Compound, Symmetry, Theory, Remark, Enthalpy of formation [eV atom⁻¹], measured
CuThSbO, P4/nmm, PBEsol, -, -1.79, -
PdSc2Si2, C2/m, r2SCAN, -, -0.97, -
PbPd5Sb, P4/mmm, TM, doubtful: it includes the strain energy of another functional's geometry, -0.36, -
CdCaPH, P63mc, HSE06, doubtful: it includes the strain energy of another functional's geometry, -0.62, -
InLaSeTe, R3m, PET-OMat-S (machine-learned potential), -, -1.22, -
Pb7Si2C3, P3m1, OFR2, doubtful: it includes the strain energy of another functional's geometry, 0.69, -
Al3Pu, Pm-3m, r2SCAN, -, -0.40, Al3Pu (phase not stated): formation enthalpy -180.8 kJ/mol
AuSbTe2, Cmmm, LDA, doubtful: it includes the strain energy of another functional's geometry, -0.02, -